Calculated properties

formula, symmetry, method, remark, result
Hf1 K5 N1 O3, P4/nmm, DFT-r2SCAN, -, largest atomic magnetic moment 0.89 Bohr magnetons; saturation magnetization 0.00 T; energy change from FM to the most stable non-FM ordering -67 meV per magnetic atom
indium niobium ruthenium sulfide (InNbRuS5), R3m, r²SCAN+rVV10, the magnetic order is undecided, largest atomic magnetic moment 0.39 Bohr magnetons; saturation magnetization 0.00 T; magnitude of the spin polarisation P at the Fermi energy 0.00 %; energy change from FM to the most stable non-FM ordering 0.0 meV per magnetic atom
iron titanium tin oxide (FeTiSnO6), P4_2nm, r²SCAN+U+rVV10, -, largest atomic magnetic moment 3.51 Bohr magnetons; saturation magnetization 0.48 T; energy change from FM to the most stable non-FM ordering 20 meV per magnetic atom
PtWSe4, P-3m1, r²SCAN+rVV10, the magnetic order is undecided, largest atomic magnetic moment 0.34 Bohr magnetons; saturation magnetization 0.00 T; magnitude of the spin polarisation P at the Fermi energy 0.00 %; energy change from FM to the most stable non-FM ordering -2 meV per magnetic atom